First-principles data

r2SCAN predicts that Hf2Zr3Cu3 [Immm] has a total m$_s$ (with SOC) of 1.73 μB per formula unit.
r2SCAN gives Y5Ir4Pd [P4/mmm] a total m$_s$ (with SOC) of 0.22 μB per formula unit.
r²SCAN+U gives Tl$_2$SrV$_3$F$_{12}$ [C2/m] a total m$_s$ (with SOC) of 2.99 μB per formula unit.
r2SCAN gives K4PaO5 [P-1] a total m$_s$ (with SOC) of 0.89 μB per formula unit.